First-principles data

At the rSCAN level, Hf2 Nb1 S8 Ti1 (Cmm2) (remark: doubtful: it includes the strain energy of another functional's geometry) shows a formation energy of -1.44 eV/atom.